formula  case  theory  remark  ionization potential [eV]
PbSb2Te4  nanosheet  PW91  -  5.2
SnSSe  sheet, +1.5% biaxial strain in its plane  DFT (PBE)  doubtful  6.2
PbBi2Te4  nanosheet  DFT (PBE)  -  5.5
WSeTe  nanosheet, uniaxially strained by +1% along a shortest lattice vector, transverse dimensions unchanged  DFT (PBEsol)  -  4.9
ordered W0.5Mo0.5O3  nanosheet, under an in-plane biaxial strain of -2%  DFT-LDA  doubtful  8.9
MoSeTe  nanosheet  TPSS  doubtful  5.6
TlI  nanosheet  DFT (PBE)  -  5.1
GaS  nanosheet  r2SCAN meta-GGA  -  6.5
MoW3Se6Te2  nanosheet, uniaxial strain of +2% in the sheet plane, transverse to the shortest primitive vector  DFT (PBE)  doubtful  4.8
CdCl2  nanosheet, under an in-plane biaxial strain of +1%  HSE06 hybrid DFT  -  8.9
GeSb2Se4  nanosheet, under an in-plane biaxial strain of -1.6%  rev-vdW-DF2  doubtful  5.0
HfSSe  sheet  DFT (PBE)  -  5.8
ordered Hf0.5Zr0.5S2  nanosheet  DFT-LDA  -  6.6
Hf4SeS3Te4  nanosheet, under an in-plane biaxial strain of +2%  DFT (PBE)  -  4.8
PbSe  nanosheet, under an in-plane biaxial strain of -1.2%  optB88-vdW  -  4.6
ZnCdP2S6  nanosheet  DFT (PBEsol)  -  6.2
Bi3SbTe6  nanosheet, uniaxially strained by +2% along a shortest lattice vector, transverse dimensions unchanged  DFT (PBEsol)  -  5.3
HfPtSe2Te2  sheet  SCAN  doubtful  4.9
CdTeMoO6  nanosheet, uniaxial strain of +3% in the sheet plane, transverse to the shortest primitive vector  r2SCAN meta-GGA  -  8.4
SnPbF8  nanosheet  r2SCAN meta-GGA  -  10.9
MoSe2  sheet, on the lattice of MoS2  HSE06@PBE  -  5.3
ZnO  nanosheet  DFT (PBEsol)  -  4.4
BiSb5Te9  sheet  DFT (PBE)  -  5.1
Bi2Sb2SeTe5  nanosheet, uniaxial ε = +3% along the shortest lattice translation  PBE+D3(BJ)  -  5.2
H2CdO2  nanosheet  HSE06@PBE  -  5.7
BN  nanosheet, under an in-plane biaxial strain of +1.5%  HSEsol  -  6.7
Hg3AsSe4I  nanosheet  RPBE  doubtful  5.6
Cu2WS2Se2  nanosheet, under an in-plane biaxial strain of -1.6%  PW91  doubtful  5.4
BSb  nanosheet, under an in-plane biaxial strain of +2%  DFT (PBEsol)  -  4.7
InSe  nanosheet, under an in-plane biaxial strain of +1.2%  rSCAN  -  6.2
ordered InSe0.5S0.5  nanosheet  PBE0@PBE  -  6.4
TiPt2Se3S3  sheet  PBE+D3(BJ)  doubtful  5.5